1. rhombohedral Ba2ScSe6Ta (R-3m): r2SCAN+rVV10 permittivity at 633 nm (ε1) 6.1, permittivity at 633 nm (ε2) 8.5
2. monoclinic GeSb2Se3Y6 (C2/m): r2SCAN+rVV10 permittivity at 633 nm (ε1) 7.2, permittivity at 633 nm (ε2) 7.5
3. tetragonal AuRh3Y4 (P4/mmm): r2SCAN permittivity at 633 nm (ε1) -4.1, permittivity at 633 nm (ε2) 9.1
4. rhombohedral Au3BaSi (R3m): r2SCAN permittivity at 633 nm (ε1) -5.2, permittivity at 633 nm (ε2) 12
5. orthorhombic Pt5RhY2 (Pbam): r2SCAN permittivity at 633 nm (ε1) 8.5, permittivity at 633 nm (ε2) 15
6. tetragonal BaGa2Zn2 (P4/nmm): r2SCAN permittivity at 633 nm (ε1) -1.2, permittivity at 633 nm (ε2) 15
7. tetragonal Ba4YZn5 (P4/mmm): r2SCAN permittivity at 633 nm (ε1) -4.7, permittivity at 633 nm (ε2) 12
8. tetragonal La2Pd4ScSi3 (P-4m2): r2SCAN permittivity at 633 nm (ε1) -0.43, permittivity at 633 nm (ε2) 12
9. tetragonal BNi3 (I-4): r2SCAN permittivity at 633 nm (ε1) -8.9, permittivity at 633 nm (ε2) 17
10. CuAuIn2Se4 (I-42m): r2SCAN+rVV10 permittivity at 633 nm (ε1) 6.7, permittivity at 633 nm (ε2) 5.5
11. cubic AgCu4Er (F-43m): r2SCAN permittivity at 633 nm (ε1) -1.5, permittivity at 633 nm (ε2) 22
12. Ca3Ag8In (R3m): r2SCAN permittivity at 633 nm (ε1) -13, permittivity at 633 nm (ε2) 9.9
13. orthorhombic AlCo5 (Cmmm): r2SCAN permittivity at 633 nm (ε1) -7.7, permittivity at 633 nm (ε2) 21
14. rhombohedral AuPd2PtSc4 (R-3m): r2SCAN permittivity at 633 nm (ε1) -5.4, permittivity at 633 nm (ε2) 5.8
15. tetragonal GaLaNNi (P4/nmm): r2SCAN permittivity at 633 nm (ε1) 5.3, permittivity at 633 nm (ε2) 7.8
16. orthorhombic NbZn5 (Cmmm): r2SCAN permittivity at 633 nm (ε1) 8.5, permittivity at 633 nm (ε2) 21
17. tetragonal AlCu2InNi2Ti2 (P-4m2): r2SCAN permittivity at 633 nm (ε1) 6.3, permittivity at 633 nm (ε2) 14
18. hexagonal Ni3ScZn2 (P6/mmm): r2SCAN permittivity at 633 nm (ε1) -11, permittivity at 633 nm (ε2) 13
19. monoclinic AgLa2Ru (P2/m): r2SCAN permittivity at 633 nm (ε1) -2.7, permittivity at 633 nm (ε2) 27
20. orthorhombic Ge3Y (Cmcm): r2SCAN permittivity at 633 nm (ε1) -9.2, permittivity at 633 nm (ε2) 20
21. rhombohedral Ir3La (R-3m): r2SCAN permittivity at 633 nm (ε1) -7.0, permittivity at 633 nm (ε2) 33
22. rhombohedral Hf2MgRh4Zn (R-3m): r2SCAN permittivity at 633 nm (ε1) -6.6, permittivity at 633 nm (ε2) 12
23. orthorhombic CaIn4Ru (Cmcm): r2SCAN permittivity at 633 nm (ε1) -7.2, permittivity at 633 nm (ε2) 18
24. tetragonal Ga4La2ScZn3 (P-4m2): r2SCAN permittivity at 633 nm (ε1) -4.4, permittivity at 633 nm (ε2) 26